Calculated properties

According to DFT-LDA, polar orthorhombic (Pca21) Hf0.5Zr0.5O2 with Al on 6.25% of the cation sites, compensating vacancies on 1.56% of the O sites and uncompensated vacancies on 1.56% of the O sites (stress-free, one quasi-random Hf15Zr15Al2O62 cell) (remark: not checked against measurements) has a mean static dielectric constant at fixed strain of 24.0, an average ion-clamped dielectric constant ε_∞ of 5.51, an ε_11^S (static, a = long axis) of 20.6, a κ along b (static, fixed strain) of 25.2 and a clamped static relative permittivity along the polar axis c of 26.2.
According to DFT (PBEsol), a SrTiO3–BaZrO3 perovskite superlattice with (001) orientation (3 and 1 cation planes in turn, stress-free, space group Pc, pseudocubic axes a ≤ b, single domain at 0 K and fixed strain) (remark: the same calculation in r2SCAN+rVV10 missed its lab check; the cell is polar, so this may be a frozen ferroelectric's response; omits the quantum motion that keeps real SrTiO3 non-polar) has an average static dielectric constant of 61.7, a cross-plane static dielectric constant κ of 85.4, a static ε_r (E ∥ a) of 49.9, a static dielectric constant along b of 49.9 and a static dielectric constant along c of 85.4.
According to DFT (PBEsol), Hf0.5Zr0.5O2, tetragonal, S.G. P42/nmc, 6.25% of cation sites occupied by Ti (ε_xx = ε_yy = -2% referred to the polar phase's (111) plane, this phase's own lowest-energy orientation, one SQS realization, Hf15Zr15Ti2O64) (remark: the same calculation in r2SCAN+rVV10 missed its lab check; the tetragonal cell is distorted, and is tetragonal only on average) has a mean static dielectric constant at fixed strain of 26.7, a clamped static out-of-plane κ for a fourfold axis about 55° to the film normal of 24.3, an ε_min^S (static, smallest principal value) of 19.0, a median principal value of the static relative permittivity tensor, constant strain of 26.6 and a highest principal static relative permittivity at constant strain of 34.6.
According to DFT (r2SCAN), the P21/c monoclinic phase of Hf0.5Zr0.5O2 with Al dopants at 6.25% of cation sites and charge-neutralizing O vacancies at 1.56% of sites (ε_xx = ε_yy = +3% referred to the polar phase's (001) plane, this phase's own lowest-energy orientation, one SQS realization, Hf15Zr15Al2O63) (remark: not checked against measurements) has a mean static dielectric constant at fixed strain of 18.7, a static permittivity normal to the film at fixed strain, with its long axis in the film's plane and its twofold axis in the film's plane of 20.4, an average ion-clamped dielectric constant ε_∞ of 4.57, an ε_min^S (static, smallest principal value) of 16.1, a median principal value of the static relative permittivity tensor, constant strain of 19.1 and a highest principal static relative permittivity at constant strain of 20.9.
At the DFT (r2SCAN) level, lanthanum- and gadolinium-doped Pca2_1 ZrO2 with the two dopants on 6.25% and 6.25% of the cation sites respectively and 3.12% of the O sites vacant for charge compensation (fully relaxed Zr28La2Gd2O62 supercell, one special quasi-random structure) (remark: the polar phase is strongly distorted; linear only in small fields) shows a mean static dielectric constant at fixed strain of 29.2, an ε_11^S (static, a = long axis) of 23.0, a κ along b (static, fixed strain) of 28.9 and a clamped static relative permittivity along the polar axis c of 35.6.
At the r2SCAN+rVV10 level, gadolinium and germanium co-doped monoclinic HfO2 (P21/c) on 12.5% and 6.25% of cation sites respectively, with 3.12% of O sites vacant for charge compensation (fully relaxed Hf26Gd4Ge2O62 supercell, one special quasi-random structure) (remark: a more distorted form of the stress-free monoclinic phase is lower) shows a mean static dielectric constant at fixed strain of 17.3, an ε_min^S (static, smallest principal value) of 15.1, a median principal value of the static relative permittivity tensor, constant strain of 17.6 and a highest principal static relative permittivity at constant strain of 19.3.
According to r2SCAN+rVV10, charge-compensated Be-doped tetragonal HfO2 (P42/nmc) with Be on 3.12% of cation sites and vacancies on 1.56% of O sites (ε_xx = ε_yy = -2% referred to the polar phase's (001) plane, this phase's own lowest-energy orientation, one SQS realization, Hf31BeO63) (remark: this method missed its lab check; the tetragonal cell is distorted, and is tetragonal only on average) has a mean static dielectric constant at fixed strain of 30.6, an out-of-plane static dielectric constant (constant strain, c axis in plane) of 36.8, an ε_min^S (static, smallest principal value) of 18.0, a median principal value of the static relative permittivity tensor, constant strain of 33.9 and a highest principal static relative permittivity at constant strain of 39.9.
At the DFT-LDA level, charge-compensated Y-doped tetragonal Hf0.25Zr0.75O2 (P42/nmc) with Y on 12.5% of cation sites and vacancies on 3.12% of O sites (fully relaxed Zr21Hf7Y4O62 supercell, one special quasi-random structure) (remark: the same calculation in r2SCAN+rVV10 missed its lab check) shows a mean static dielectric constant at fixed strain of 32.6, an ε_min^S (static, smallest principal value) of 27.0, a median principal value of the static relative permittivity tensor, constant strain of 34.3 and a highest principal static relative permittivity at constant strain of 36.4.
According to r2SCAN+rVV10 with PBEsol's Born charges and ε∞, a (101) superlattice of rutile TiO2 and SnO2 (1 and 1 cation planes in turn, stress-free, space group Pc, the ideal rutile cell's axes, single domain at 0 K and fixed strain) (remark: this method missed its lab check; the cell is polar, so this may be a frozen ferroelectric's response; undoped rutile TiO2 comes out much too soft) has an average static dielectric constant of 43.7, a cross-plane static dielectric constant κ of 22.9, a static ε_r (E ∥ a) of 43.2, a static dielectric constant along b of 58.1 and a static dielectric constant along c of 29.8.
According to DFT (PBEsol), Pca2₁ Hf0.5Zr0.5O2 with 6.25% Ce on the cation sites ((001) film, 0% epitaxial strain, one Hf15Zr15Ce2O64 SQS supercell) (remark: not checked against measurements) has a mean static dielectric constant at fixed strain of 25.5, a through-thickness static dielectric constant at fixed strain of 26.5, an average ion-clamped dielectric constant ε_∞ of 5.50, an ε_11^S (static, a = long axis) of 22.3, a κ along b (static, fixed strain) of 27.8 and a clamped static relative permittivity along the polar axis c of 26.5.
At the DFT-LDA level, the Ba3Hf2O7 member of the Ruddlesden-Popper homologous series (film orientation: (001), biaxial strain: 0%, SG: I4/mmm, axes: ideal RP cell, a ≤ b, T: 0 K, single domain, constant strain) (remark: not checked against measurements) shows an average static dielectric constant of 34.0, an out-of-plane static κ of 22.4, a static ε_r (E ∥ a) of 39.8, a static dielectric constant along b of 39.8 and a static dielectric constant along c of 22.4.
According to DFT (PBEsol), tetragonal (P42/nmc) ZrO2 with Al on 12.5% of the cation sites and F on 6.25% of the anion sites (stress-free, one quasi-random Zr28Al4O60F4 cell) (remark: the same calculation in r2SCAN+rVV10 missed its lab check; the tetragonal cell is distorted, and is tetragonal only on average) has a mean static dielectric constant at fixed strain of 39.2, an ε_min^S (static, smallest principal value) of 19.7, a median principal value of the static relative permittivity tensor, constant strain of 43.9 and a highest principal static relative permittivity at constant strain of 54.0.